Computed values

rhombohedral yttrium oxyfluoride, Si_i
functional: DD-RSH-CAM
remark: this charge state isn't settled
shortest Si–O separation, defect charge -4: 1.74 angstrom

rhombohedral lanthanum aluminate (R-3c), Si_O
functional: DFT-r2SCAN
shortest Si–O separation, defect charge +6: 1.61 angstrom
off-centre displacement of the Si atom at charge +6: 2.21 angstrom
shortest Si–O separation, defect charge +4: 1.82 angstrom
off-centre displacement of the Si atom at charge +4: 0.83 angstrom
shortest Si–O separation, defect charge +3: 1.69 angstrom
off-centre displacement of the Si atom at charge +3: 0.70 angstrom